Computed values

DFT-r2SCAN run on Ag2CoGeO4 (space group Pc) finished: computed k-mesh bandgap (can be wider than the actual bandgap, values under 0.1 eV given as 0) = 0.00 eV
PBE+U run on As₂Hg₂MnO₉ (space group I4cm) finished: computed k-mesh bandgap (can be wider than the actual bandgap, values under 0.1 eV given as 0) = 0.13 eV
DFT-PBE run on Na3MnTlIn (space group C2221) finished: computed k-mesh bandgap (can be wider than the actual bandgap, values under 0.1 eV given as 0) = 0.00 eV
PBE+U run on Cr₄FeO₈Zn (space group Cm) finished: computed k-mesh bandgap (can be wider than the actual bandgap, values under 0.1 eV given as 0) = 2.45 eV
DFT-r2SCAN run on GeMnO₅Pr (space group P1̄) (remark: 4f levels left out) finished: computed k-mesh bandgap (can be wider than the actual bandgap, values under 0.1 eV given as 0) = 1.00 eV
DFT-PBE run on Cd₂DyFe₄ (space group I4/mcm) (remark: 4f levels left out) finished: computed k-mesh bandgap (can be wider than the actual bandgap, values under 0.1 eV given as 0) = 0.00 eV
PBE+U run on Ba2Sc2CoO6 (space group Fmmm) finished: computed k-mesh bandgap (can be wider than the actual bandgap, values under 0.1 eV given as 0) = 0.22 eV
DFT-PBE run on Al₂BFeTi₃ (space group Fd3̄m) finished: computed k-mesh bandgap (can be wider than the actual bandgap, values under 0.1 eV given as 0) = 0.00 eV
PBE+U run on CoZnFe4O8 (space group F-43m) finished: computed k-mesh bandgap (can be wider than the actual bandgap, values under 0.1 eV given as 0) = 1.31 eV
PBE+U run on K4MgMn3F12 (space group Im-3m) finished: computed k-mesh bandgap (can be wider than the actual bandgap, values under 0.1 eV given as 0) = 3.45 eV
PBE+U run on CoCu₂F₅ (space group C2/c) finished: computed k-mesh bandgap (can be wider than the actual bandgap, values under 0.1 eV given as 0) = 0.00 eV
PBE+U run on Cr₂In₂O₇ (space group R3̄m) finished: computed k-mesh bandgap (can be wider than the actual bandgap, values under 0.1 eV given as 0) = 0.00 eV
DFT-PBE run on Ge₂Ni₃Si₂Zr₂ (space group Cmce) finished: computed k-mesh bandgap (can be wider than the actual bandgap, values under 0.1 eV given as 0) = 0.00 eV
DFT-r2SCAN run on CoLa₄O₈Zn (space group Cmmm) finished: computed k-mesh bandgap (can be wider than the actual bandgap, values under 0.1 eV given as 0) = 0.91 eV
PBE+U run on K3CoGe2O7 (space group C2/c) finished: computed k-mesh bandgap (can be wider than the actual bandgap, values under 0.1 eV given as 0) = 1.53 eV
DFT-PBE run on C₆Fe₂La₃Ru₆ (space group Fmmm) finished: computed k-mesh bandgap (can be wider than the actual bandgap, values under 0.1 eV given as 0) = 0.00 eV